First-principles data

[r²SCAN on r²SCAN+rVV10 geometries] Ru(0001), with a quarter layer of O in hcp hollows (2×2), surface Ru atom (bonded to 9 Ru, and to O and C of the adsorbate; 1.2 Å below the adsorbate-free surface's top heavy atom; one of 2 alike) beside reacted Cr(CO)6 (split into C5CrO5 (on Ru) and CO (on Ru)), coverage 0.99 per nm² (remark: other products may be lower): Bader charge of Ru (ground state) = 0.19 e, Bader charge of Ru (with the core hole, counting its charge) = -0.12 e
[r²SCAN] tetragonal Nb₄N₃ in I4/mmm, No. 139, diffusion of interstitial ruthenium: Bader charge of Ru (in the lowest state) = -1.23 e, magnetic moment of Ru (in the lowest state) = 0.0 μB, relaxation volume (in the lowest state) = 16.0 Å³, shortest Ru-Nb distance (in the lowest state) = 2.30 Å